Computed values

* WTaHfC (space group P-6m2): LAK density of states within about 0.2 eV of the Fermi level 0.717 states/eV per atom
* CuMg3O4 (space group Pm-3m), +1% biaxial strain in the (001) plane: LAK density of states within about 0.2 eV of the Fermi level 0.174 states/eV per atom